Simulation summary

We ran LDA on BaZnAg3 [#107] and found that its density of states within about 0.2 eV of the Fermi level is 0.400 states/eV per atom.
We ran evGW0@r2SCAN on ordered GaP0.8Sb0.2 [#160] (P = 6 GPa) (remark: doubtful) and found that its calculated band gap is 0.79 eV.
We ran PBEsol on B3 BeS (biaxially strained by +1% in the (110) plane) (remark: without LO-TO splitting) and found that its top optical phonon is 568 cm-1.
When ZrNb2C2 [R-3m] (on the lattice of TaNb2C2) is calculated with HSE06, the calculated band gap is 0.00 eV.
When Cs2Al2Sb2S [#12] is calculated with PBEsol (remark: without LO-TO splitting), the top optical phonon is 384 cm-1.
When CaCo2SiGa [#107] is calculated with r2SCAN, the density is 5.459 g/cm³, the mean distance to the nearest neighbour is 2.420 Å, the lattice constant a is 3.945 Å, the lattice constant c is 9.997 Å and the mean distance from the Ga site to its 4 nearest neighbours is 2.345 Å.
When CdSnSe2 [P4/mmm] is calculated with rVV10, the energy of formation is -0.47 eV/atom.
When ordered Mg0.5Zn0.5S [#33] (biaxially strained by -0.5% in the (001) plane) is calculated with PET-OMat-S (machine-learned potential), the energy relative to the unstrained cell is 0.375 meV/atom and the mean in-plane stress, positive in tension is -0.561 GPa.
We ran PBEsol on Cs2Rb2OIBr [I4mm] (remark: doubtful) and found that its static permittivity is 8.8.
We ran r2SCAN on KRbLi2I4 [#38] and found that its energy of formation is -1.66 eV/atom.
We ran PET-OMat-S (machine-learned potential) on Co5NiAl2 [I4/mmm] and found that its elastic Debye temperature is 365.0 K.
When Sr2MgTeO6 [#12] is calculated with PBEsol, the energy of formation is -2.44 eV/atom.
When CaCo2O6 [#162] (uniaxial strain ε = +1.5% along [11-20]) is calculated with PET-OMat-S (machine-learned potential), the lowest optical phonon at the zone centre (negative if imaginary) is 168.1 cm⁻¹.
When HfSi [Cmcm] is calculated with WC (remark: doubtful), the mean Fermi velocity is 5.210 10⁵ m/s.
When BSeCl [#38] (uniaxial strain ε = +2% along [010]) is calculated with LDA, the lowest optical phonon at the zone centre (negative if imaginary) is 55.61 cm⁻¹.
We ran r2SCAN on Sb2Te3 [Fdd2] (remark: doubtful: the gap is so narrow that the bands may be inverted) and found that its mean electron mass is 0.14 m_e.
When Ta4AuIn3 [P4/mmm] is calculated with r2SCAN, the density of states within about 0.2 eV of the Fermi level is 0.509 states/eV per atom.
We ran Stillinger-Weber (force field) on HgZn4Te5 [I-4m2] (+3.6% shear strain between [100] and [001]) and found that its energy relative to the unstrained cell is 2.484 meV/atom and its shear stress is 0.768 GPa.
When MgCd2HgTe4 [#111] (P = 1 GPa) is calculated with HISS, the calculated band gap is 1.86 eV.
We ran PBEsol on MnPtNi4 [#65] (uniaxial strain ε = -0.75% along [100]) and found that its lowest optical phonon at the zone centre (negative if imaginary) is 144.5 cm⁻¹.
When AlB2P2As [I-4m2] is calculated with r2SCAN, the volume is 15.1 Å³/atom.
When InAl3As2Sb2 [#8] is calculated with LDA, the hole mass (harmonic mean over directions) is 0.189 m_e.
We ran r2SCAN on AgIn2AsS2 [#119] (P = 2 GPa) and found that its volume is 25.1 Å³/atom.
When Zn2SnSiBiAs3 [P1] is calculated with r2SCAN, the lowest optical phonon at the zone centre (negative if imaginary) is 56.94 cm⁻¹.